First-principles data

1. VSb3S6 (space group P2_1/m): r2SCAN+rVV10 (remark: the magnetic order is undecided) largest atomic moment 1.69 μB, magnetisation 0.10 T, lead of parallel spins over the best other order 0.0 meV per magnetic atom
2. Li3MnO4 (space group Pmn2_1): r2SCAN (remark: the magnetic order is undecided) largest atomic moment 1.48 μB, magnetisation 0.00 T, lead of parallel spins over the best other order 0.0 meV per magnetic atom
3. Sc2HfSi (space group P63/mmc): r2SCAN largest atomic moment 0.49 μB, magnetisation 0.35 T, size of the spin polarisation at Fermi level 36 %, lead of parallel spins over the best other order 5 meV per magnetic atom
4. Y3B (space group P-31m): r2SCAN (remark: the magnetic order is undecided) largest atomic moment 0.35 μB, magnetisation 0.00 T, size of the spin polarisation at Fermi level 0.00 %, lead of parallel spins over the best other order -5 meV per magnetic atom
5. FeIn2AlO6 (space group Pmmn): r2SCAN+U largest atomic moment 3.88 μB, magnetisation 0.00 T, lead of parallel spins over the best other order -92 meV per magnetic atom
6. MnN2 (space group P-4m2): r2SCAN largest atomic moment 0.72 μB, magnetisation 0.00 T, size of the spin polarisation at Fermi level 0.00 %, lead of parallel spins over the best other order -6 meV per magnetic atom
7. Gd2MgO4 (space group P6_3/mmc): r2SCAN largest atomic moment 6.82 μB, magnetisation 0.00 T, lead of parallel spins over the best other order -4 meV per magnetic atom
8. SrMo2O4 (space group P4/mbm): r2SCAN (remark: the magnetic order is undecided) largest atomic moment 0.77 μB, magnetisation 0.00 T, size of the spin polarisation at Fermi level 0.00 %, lead of parallel spins over the best other order -56 meV per magnetic atom